{"compound": "Heusler YAu2In", "space_group": "Fm-3m", "system": "(110) surface, 9.7 Å film", "method": "LDA", "work function [eV]": 4.18}